{"compound": "pristine GaN(10-10)", "system": "ordered monolayer of the thiol C12H10S (R-SH → RS* + H*, R = biphenyl-4-yl, H* on a surface anion), Γ = 2.43 molecules nm⁻², 2/cell", "method": "rev-vdW-DF2", "remark": "this kind of calculation missed its lab check", "monolayer thickness (from the uncoated surface's top atom to the molecules', not counting H) [Å]": 6.5}
{"compound": "reconstructed hydroxylated (0001) surface of hexagonal La2O3 with 7.5 of its OH groups per nm² replaced by bromine", "system": "cell area 1.20 nm²", "method": "HSE06//r2SCAN+rVV10", "remark": "a rebuilt layer, which a real surface needn't reach", "shift of the vacuum level from the unmodified surface (against the potential deep in the slab) [eV]": 2.05}
{"compound": "interstitial O near the interface of amorphous HfO2 on amorphous Al2O3", "system": "1.8 Å into the amorphous HfO2 from interface 1, bonded to 2 Al + 1 O at charge +2, bonded to 4 Al at charge -2", "method": "HSE06 hybrid DFT", "remark": "one site in one model; a metastable level; the defect moves or rebonds away from this site; not converged with the cell's size; its depth differs with its charge; this method missed its lab check", "transition level above valence band of amorphous HfO2 (0/-1) [eV]": 2.29, "transition level below conduction band of amorphous HfO2 (0/-1) [eV]": 3.26, "transition level above valence band of amorphous Al2O3 (0/-1) [eV]": 2.43, "transition level below conduction band of amorphous Al2O3 (0/-1) [eV]": 3.01}
{"compound": "IrSi", "space_group": "Pnma, No. 62", "system": "Ru on the Ir site", "method": "PBEsol on r2SCAN geometries", "remark": "not checked against measurements", "solution energy (against bulk Ru and bulk Ir) [eV]": 0.29}
{"compound": "conversion of adsorbed N2H4 to adsorbed NH2NH plus adsorbed hydrogen on Ru(0001) covered beforehand by 2.9 TMM per nm²", "system": "1.02 nm² cell, tmm: trimethylenemethane", "method": "harmonic transition-state theory on r2SCAN+rVV10//rev-vdW-DF2", "remark": "the same calculation in rev-vdW-DF2 missed its lab check on clean surfaces' barriers; any barrier to entering the layer is left out", "log10 of the reaction probability per collision from the gas (300 °C, if the layer doesn't block it)": -1.5}
{"compound": "MoF6 adsorbed on Mo(110) already carrying 10.7 CO adsorbates per square nanometre", "system": "A = 1.12 nm²", "method": "RPBE//rev-vdW-DF2", "remark": "the same calculation in rev-vdW-DF2 missed its lab check on clean surfaces", "adsorption energy (negative if bound) [eV]": 2.10, "change in adsorption energy from the clean surface (positive if weaker) [eV]": 3.57}
{"compound": "a-In–Ga–Zn–O with cation ratio In:Ga:Zn = 5:1:3", "system": "O atom (bonded to 1 In, 1 Ga and 2 Zn; 2.69 Å from the defect) at an O vacancy holding one H (charge +1; as H on metal; the missing O was bonded to 2 In and 2 Zn; nearest metals Zn at 1.8 Å, In at 2.2 Å, In at 2.2 Å, Zn at 2.9 Å and Zn at 3.5 Å)", "method": "r2SCAN meta-GGA", "remark": "not checked against measurements; a learned potential made the glass; without the cell's charged background, about 0.2 eV higher per unit of positive charge; with the core hole its sign may differ", "initial-state O 1s binding-energy shift (relative to its element's mean in the defect-free film) [eV]": 0.15, "initial-state O 1s binding-energy shift (relative to the same atom without the defect) [eV]": 0.13}
{"compound": "Al(C2H5)3 adsorbed on Al-terminated RuAl(100) precovered with 1.9 chd per nm²", "system": "1.61 nm² cell, chd: 1,3-cyclohexadiene", "method": "rev-vdW-DF2", "shortest bond from adsorbate Al to surface Al [Å]": 2.60, "shortest bond from adsorbate Al to surface Ru [Å]": 2.72, "shortest bond from adsorbate C to surface Al [Å]": 2.23, "longest Al-C bond length within the adsorbate [Å]": 2.18, "longest C-C bond length within the adsorbate [Å]": 1.54}
{"compound": "Al8SbAs7", "space_group": "F-43m, No. 216", "system": "Ta at an interstitial site, ordered alloy", "method": "DD-RSH-CAM", "remark": "a lower state may be missing; this method missed its lab check", "highest stable charge [e]": 2, "lowest stable charge [e]": 0.00}
{"compound": "lone Co adatom at a step of Pd(100) whose edge runs along a close-packed row", "method": "r2SCAN+rVV10", "remark": "the slab's magnetism may be an artefact", "energy at the step's foot relative to the terrace [eV]": -0.342}
{"compound": "a-In–Ga–Zn–O with cation ratio In:Ga:Zn = 10:1:1", "system": "O atom (neighbours In at 2.08 Å (which has 3 O), In at 2.12 Å (5 O), In at 2.26 Å (5 O), In at 2.52 Å (6 O); 2.87 Å from the defect) at an O vacancy (charge 0; the missing O was bonded to 4 In; nearest metals In at 1.4 Å, In at 2.1 Å, In at 2.2 Å, In at 2.5 Å and In at 3.8 Å)", "method": "r2SCAN meta-GGA", "remark": "not checked against measurements; a learned potential made the glass; it may ionize in a larger cell; with the core hole its sign may differ", "initial-state O 1s binding-energy shift (relative to its element's mean in the defect-free film) [eV]": -0.16, "initial-state O 1s binding-energy shift (relative to the same atom without the defect) [eV]": -0.41}
{"compound": "a free-standing (001) film of 6 cation layers cut from monoclinic (P21/c) ZrO2", "system": "2×1 cell, bare, doped with 1 Ta for Zr and 1 N for O per 54 Å² cell, dopants in the second cation layer", "method": "r2SCAN on r2SCAN+rVV10 geometries", "remark": "the same calculation in r2SCAN+rVV10 missed its lab check", "segregation energy from the film's middle (negative if favorable) [eV per Ta]": -0.226}